Calculated properties

Bi2Po5 (No. 166) was studied in r2SCAN+D4, where its formation energy equals -0.05 eV/atom.
Within r2SCAN+rVV10, CdTe3 (No. 9) is found to have a formation energy of -0.17 eV/atom.
ZrB12 (Fm-3m) was studied in DFT (r2SCAN), where its formation energy equals -0.23 eV/atom.
Within vdW-DF3-opt2, Y2InTe4 (No. 166) is found to have a formation energy of -1.03 eV/atom.